Crystal, Space group, Case, Theory, Remark, Result
an interstitial O2 molecule in amorphous InGaZnO4 of low density (4.75 g/cm³), -, "at a site beside a void where it rests at charge 0 as a triplet O2 molecule, with O bonded to no metal, and O bonded to no metal", r²SCAN, "a learned potential made the glass; not checked against measurements, and a related check on crystals missed; one site in one model", transition level below conduction band (0/-1) 0.03 eV
the gas-phase dissociation ReO2(NH2) → ReO2 + NH2, -, -, r2SCAN-D4//ωB97X-D3(BJ), not checked against measurements, bond dissociation energy at 0 K 4.58 eV
SiIN(C(CH3)(NCH(CH3)2))(CH(CH3)2) adsorbed on Ni-terminated δ-Ni2Si(100) (axes b < a < c), -, -, RPBE//rev-vdW-DF2, the same calculation in rev-vdW-DF2 missed its lab check, "formation energy (against CH4(g), NH3(g), SiH4(g), HI(g) and H2(g)) 6.82 eV"
pristine Rh(111), -, "Cl atom (bonded to 3 Rh of the surface) of reacted BCl3 (split into BCl2 (on Rh) and Cl (on Rh)), surface coverage 1.01 nm⁻²", PBEsol ΔSCF on r2SCAN+rVV10 geometries, not checked against measurements; other products may be lower, "core-level Cl 2p3/2 binding-energy shift (relative to Cl bonded to B in gaseous BCl3, after adding the adsorbate-free surface's work function) -2.81 eV"
MoSi2 (molybdenum disilicide), -, "crystal surface cut parallel to the (1 1 -1) plane, C11b structure, unreconstructed, vicinal to (110), third lowest-energy edge termination in PBEsol at midway chemical potentials, whose least coordinated atom is Mo with 5 neighbours, with 1 fewer Si atom per period than the crystal and its terraces would have", RPBE on rescaled PBEsol geometries, not checked against measurements, work function 3.49 eV
orthorhombic HfO2 (hafnium oxide), Pca21, Ti_Hf, HSE, less sure for a partly filled d or f shell; the carriers may be the host's own; a charge may not be stable; the host's gap may be too narrow; this method missed its lab check, transition level above valence band (+2/0) 0.93 eV; transition level below conduction band (+2/0) 5.14 eV
"180° polarization domain wall on the (100) plane of orthorhombic Hf0.5Zr0.5O2 (space group No. 29, Pca2_1)", -, "with the tetragonal pattern kept and the polar layers in register, cations ordered in planes that alternate along b", r²SCAN, not checked against measurements, wall energy 220.2 mJ/m²; barrier for the whole wall to move one step (with oxygen staying in its cation tetrahedron) 96.8 mJ/m²; change in polarization across the wall (with oxygen staying in its cation tetrahedron) 104.1 μC/cm²
cubic Cu (copper), Fm-3m, "isolated [100] wire in vacuum, 0.92 nm in diameter,, 21 atoms/cell", r²SCAN, -, share of the bulk's bonds lost in the ideal cut (bonds of up to 3.03 Å) 27 %; share of undercoordinated atoms in the ideal cut 76 %